r2SCAN+rVV10 gives TlIn2Ga2O6(AsO4) in R-3, rhombohedral a bulk modulus of 158 GPa.

DFT (r2SCAN) predicts that Hf2VMoSi2 in P-4m2, tetragonal has a bulk modulus of 181 GPa.

r2SCAN+rVV10 predicts that TcTe7S4O27Cl in P1, triclinic has a bulk modulus of 27 GPa.

DFT (r2SCAN) predicts that K3BaTa2W2O12 in Pn-3m, cubic has a bulk modulus of 212 GPa.

DFT (r2SCAN) gives RaGe4O9 in Pna21, orthorhombic a bulk modulus of 78 GPa.

DFT (r2SCAN) gives NaLaGd6Zr2N10 in P-6m2, hexagonal a bulk modulus of 142 GPa.

r2SCAN+rVV10 predicts that HgCd2F6 in P-6, hexagonal has a bulk modulus of 126 GPa.

r2SCAN+U predicts that CoTiTaO6 in Cmm2, orthorhombic has a bulk modulus of 247 GPa.